Computed values

A neutral V vacancy (next to 1 Ti and 7 V) in TiV7 [R-3m] (32-atom cell) was studied in DFT (PBEsol), where its N(E) within ~0.4 eV of EF equals 1.530 states/eV per atom.
Within revTPSS, Mg3ZnGe2Si2O12 [P1] is found to have a hole effective mass (harmonic mean over directions) of 2.396 m0.